Task: estimate the vdW-DF-cx result for CaLaIr4As4 (space group P4/mmm) (+1.5% biaxial strain in the (001) plane).
Answer: density of states within about 0.2 eV of the Fermi level 0.542 states/eV per atom

Q: What does MACE-MPA-0 (machine-learned potential) give for Y2SiGe (space group Amm2)?
A: The shear modulus (Hill average) is 58.20 GPa, the Young's modulus (Hill average) is 139.9 GPa, the Poisson's ratio (Hill average) is 0.202, the longitudinal speed of sound in a polycrystal is 5.495 km/s, the transverse speed of sound in a polycrystal is 3.358 km/s and the elastic Debye temperature is 391.6 K.

Task: estimate the GGA-PBEsol result for tetragonal Ca<sub>3</sub>PbSe<sub>4</sub> (space group I4/mmm).
Answer: energy relative to the P4/mmm order 0.363 meV/atom and hole mass (harmonic mean over directions) 0.166 m_e

Task: estimate the r2SCAN+SOC result for orthorhombic CdAl<sub>2</sub>O<sub>4</sub> (space group Imma) (+3% biaxial strain in the (001) plane).
Answer: electron effective mass 0.31 m_e